compound, space group, method, remark, top zone-centre optical mode [cm-1]
Au2PbSb, P4/mmm, optB88-vdW, without LO-TO splitting, 117
O6Pb2TiZr, P4/mmm, MACE-MPA-0+D3(BJ) (machine-learned potential), without LO-TO splitting, 738